DFT (LDA) predicts that polar o-Hf0.5Zr0.5O2 with 6.25% of the cations replaced by Y and 1.56% of the O sites left vacant as compensation (ε = -3% (biaxial), (001) film, Hf15Zr15Y2O63 SQS supercell, uniform P reversal along the tetragonal-mediated path) (remark: not checked against measurements) has a switching barrier of 35.8 meV per formula unit, an energy of the reversed state relative to the start, with the dopants left in place of 17.9 meV per formula unit and a spontaneous polarization (half the charge switched along c) of 57.5 μC/cm². DFT-r2SCAN gives Co substituting for Cu at the (101)[010] symmetric tilt grain boundary in θ-CuAl2 (4.34 solute atoms per nm²) (remark: a lower structure of the clean boundary exists) a shortest Co-Al distance of 2.31 Å, a shortest Co-Cu distance of 2.41 Å, a Bader charge of the Co solute of -3.39 e and an expansion normal to the boundary, relative to the clean one of -0.02 Å. transition-state theory on r2SCAN+rVV10 gives tricarbonyl(trimethylenemethane)ruthenium adsorbed on amorphous SiO2 surface with an OH density of 4.1 nm⁻² (1.45 nm² periodic slab, gas held at 10 Pa) (remark: not checked against measurements; one patch of a glass that a learned potential made; the reference surface relaxed to a lower form; the slab has a lower form) a log10 of the equilibrium fractional coverage by the intact molecule, ignoring reactions (250 °C) of -6.3. rev-vdW-DF2 predicts that Ta in place of one Nb atom 4.1 Å below the Si-terminated NbSi2(10-12) surface (remark: this method missed its lab check on pure metals) has a substitution energy (Ta taken from solid Ta, Nb returned to solid Nb) of 0.22 eV. DFT-PBEsol predicts that perovskite BaTiO3 ((001) film clamped to the lattice of SrRuO3, space group P4mm, pseudocubic axes a ≤ b) (remark: not checked against measurements) has a mean polar displacement of Ti along a of 0.000 Å, a mean polar displacement of Ti along b of 0.000 Å and a mean polar displacement of Ti along c of 0.201 Å. DFT-PBEsol gives Pb-substituted m-phase Hf0.5Zr0.5O2 (P21/c) with a Pb cation fraction of 3.12% and a compensating O-vacancy fraction of 1.56% (cell and ions relaxed to zero stress, single Zr16Hf15PbO63 SQS cell) (remark: not checked against measurements) a shortest edge of the pseudocubic cell of 5.106 Å, a middle edge of the pseudocubic cell of 5.215 Å and a longest edge of the pseudocubic cell of 5.282 Å. scalar-relativistic Hartree-Fock predicts that the V + Au system (two neutral atoms in free space) (lowest electronic state found, classical scattering, repulsive part of the potential, vs. center-of-mass energy) (remark: not checked against measurements) has a momentum-transfer cross section (at 100 eV) of 4.44 Å², a momentum-transfer cross section (at 300 eV) of 2.79 Å², a momentum-transfer cross section (at 1000 eV) of 1.58 Å² and a momentum-transfer cross section (at 3000 eV) of 0.858 Å². HSE06 on r2SCAN geometries predicts that 4H-SiC (space group P6₃mc) in which As replaces 6.25% of the Si atoms (3.0×10²¹ cm⁻³) (charge-neutral periodic doping, quasicubic site bonded to 4 carbon atoms, cell fixed to the undoped r2SCAN lattice, dopant site symmetry 3m, no spin-orbit interaction) (remark: not checked against measurements; another form is close in energy, and other methods may prefer it) has a Fermi level above the conduction band edge (undoped host with as many electrons in rigid bands) of 0.547 eV and a density of states at the Fermi level (undoped host with as many electrons in rigid bands) of 1.1e+22 per eV per cm³. G0W0 from r2SCAN + r2SCAN relaxation energies gives substitutional Ta on the Hf site in polar orthorhombic HfO2 (space group Pca21, orthorhombic) (remark: spin-orbit coupling matters here, and is left out; less sure for a partly filled d or f shell; the host's gap may be too narrow; not converged with the cell's size; not checked against measurements) a transition level above valence band (+1/0) of 4.77 eV. r2SCAN+rVV10 gives Be,O-codoped wurtzite GaN with 8.33% of the cation sites occupied by Be and 8.33% of the anion sites by O (cell and ions relaxed to zero stress, single Ga44Be4N44O4 SQS cell) a mean Bader charge of Ga of 1.68 e, a mean Bader charge of Be of 1.74 e, a mean Bader charge of N of -1.71 e and a mean Bader charge of O of -1.41 e. HSE06 + one-dimensional multiphonon theory predicts that substitutional Fe on the Ga site in wurtzite GaN (space group P63mc, hexagonal) (μ_tot(q = 0) = 5 μB, μ_tot(q = -1) = 4 μB) (remark: this level is far from its measurements; other routes probably dominate; such values missed their lab check badly, and real capture can be far faster) has a direct multiphonon capture cross-section at 300 K (electron capture at charge 0) of 4.2e-20 cm², a direct multiphonon capture cross-section at 150 K (electron capture at charge 0) of 6.3e-20 cm², a direct multiphonon capture cross-section at 450 K (electron capture at charge 0) of 3.2e-20 cm², a direct multiphonon capture coefficient at 300 K (electron capture at charge 0) of 1.1e-12 cm³/s and an activation energy of the capture cross-section near 300 K (electron capture at charge 0) of -0.02 eV. RPBE ΔSCF on r2SCAN+rVV10 geometries predicts that an N atom (in C2CoNO3; bonded to O and Co) of reacted Co(CO)3(NO) (split into C2CoNO3 (on Rh) and CO (on Rh)) on clean (111) surface of rhodium (adsorbed at a surface density of 1.01 × 10¹⁴ per cm²) (remark: not checked against measurements; other products may be lower) has a core-level N 1s binding-energy shift (relative to N bonded to O and Co in gaseous Co(CO)3(NO), after adding the adsorbate-free surface's work function) of -3.24 eV. r2SCAN with semicore states predicts that an In atom (bonded to 6 O at 2.14 to 2.32 Å) in amorphous In-Ga-Zn-O (In:Ga:Zn = 3:1:2) (quenched structure 6, no defects) (remark: such values missed their lab check, which had only other elements; a learned potential made the glass) has a quadrupole coupling C_Q of ¹¹⁵In of -139 MHz. ωB97M-V/SMD//B3LYP-D4 predicts that the aqueous cleavage of the Si-Ge bond of SiHF2-GeH3 (a cluster model of SiGe) by HF2⁻ (3 further explicit waters, etchant at 1 mol/L, associative path) (remark: this method missed its lab check; in ωB97M-V/SMD it lies below a neighboring minimum, so is no barrier from that side) has a Gibbs energy of the first transition state relative to the separated reactants (Si-F forms, 25 °C) of 18.0 kJ/mol and a Gibbs energy of the fourth transition state relative to the separated reactants (H transfer, 25 °C) of -11.3 kJ/mol. RPBE gives a Ge dangling bond backed by two Si and one Ge near the interface of SiO2 on relaxed Si0.25Ge0.75(001) (0.9 Å into the Si0.25Ge0.75 from interface 1, total charge 0, reaction: Ge• + H2 → Ge-H + H) (remark: one path at one site in one model; the released atom ends up bonded, not free; the same calculation in HSE06 missed its lab check) a forward barrier of 0.66 eV. ωB97M-V//PBE0-D3(BJ) gives the gas-phase reaction Ta(SiMe3)F4 → TaF4 + SiMe3 (remark: not checked against measurements) a bond dissociation enthalpy at 298 K of 243.7 kJ/mol, a Gibbs energy of reaction at 298 K and 1 bar of 194 kJ/mol, a Gibbs energy of reaction at 500 K and 1 bar of 157 kJ/mol and a Gibbs energy of reaction at 700 K and 1 bar of 122 kJ/mol. scalar-relativistic PBE0 gives the Na + Bi system (two neutral atoms in free space) (lowest potential curve found, separated-atom asymptote set to zero) (remark: not checked against measurements) an interaction energy (0.25 Å apart) of 8709.7 eV, an interaction energy (0.3 Å apart) of 5609.7 eV, an interaction energy (0.35 Å apart) of 3795.8 eV, an interaction energy (0.4 Å apart) of 2663.9 eV, an interaction energy (0.45 Å apart) of 1912.8 eV and an interaction energy (0.5 Å apart) of 1396.5 eV. r2SCAN+rVV10 predicts that antipolar orthorhombic (Pbca) Hf0.5Zr0.5O2 with Gd on 12.5% of the cation sites and compensating vacancies on 3.12% of the O sites (stress-free, one quasi-random Hf14Zr14Gd4O62 cell) has an effective coordination number of O of 3.4 and a mean bond length of O of 2.146 Å. HSE06 (partly with r2SCAN force constants) + T-matrix and Boltzmann transport predicts that substitutional Fe on the Si site in beta-SiC (net charge +1, 1 unpaired e⁻, 1E20 defects/cc, free-carrier scattering omitted) (remark: the same calculation in r2SCAN missed its lab check on dopants that give free carriers; leaves out scattering by the defect's spin or reorientation; may not be converged in the phonon mesh; from a small supercell, whose images affect the defect strongly) has a lattice thermal conductivity at 300 K (with only the defect's mass change) of 337 W/(m K). DFT-r2SCAN predicts that a free-standing 0.59 nm thick (001) film of NbAs (space group I41md) (4 atomic layers, unlike faces with the top one Nb-terminated, with 8.3 N atoms/nm² adsorbed in an ordered layer on the top face) has a relaxed interlayer spacing (layers 1 and 2 from the top) of 1.227 Å, a relaxed interlayer spacing (layers 2 and 3 from the top) of 1.930 Å and a relaxed interlayer spacing (layers 3 and 4 from the top) of 0.984 Å. PBEsol ΔSCF on r2SCAN+rVV10 geometries predicts that a Zr atom (bonded to 4 I, and to 3 O of the surface) of intact adsorbed ZrI4 on hydroxylated α-Al2O3 (0001) facet with bridge-bonded OH at a surface concentration of 15.3/nm² (adsorbed at a surface density of 0.73 × 10¹⁴ per cm²) (remark: its lab check passed, but had no case like this; its calibration, in a metal, may not carry over; less sure for a transition metal in a compound) has a core-level Zr 3d5/2 binding energy (from the vacuum level of the adsorbate-free surface, calibrated to one measured line) of 185.74 eV. r2SCAN+rVV10 gives atomic Cl on mono-H-terminated Si(110) (adsorbate surface density 0.80 × 10¹⁸ m⁻²) (remark: a bond of the surface opens) a shortest bond from adsorbate Cl to surface Si of 2.09 Å. r2SCAN+rVV10 gives monoclinic (P21/c) HfO2 with N on 1.56% of the anion sites and F on 1.56% of the anion sites (stress-free, Hf32O62NF cell) a mean Bader charge of Hf of 2.72 e, a mean Bader charge of O of -1.36 e, a mean Bader charge of N of -1.74 e and a mean Bader charge of F of -0.81 e. scalar-relativistic r2SCAN predicts that an isolated pair of neutral Ge and Sr atoms (lowest electronic state found, positive if the Sr end is positive) has a dipole moment (1.3 Å apart) of 6.31 D, a dipole moment (1.4 Å apart) of 6.55 D, a dipole moment (1.5 Å apart) of 6.80 D, a dipole moment (1.6 Å apart) of 7.05 D, a dipole moment (1.8 Å apart) of 7.62 D and a dipole moment (2 Å apart) of 8.35 D.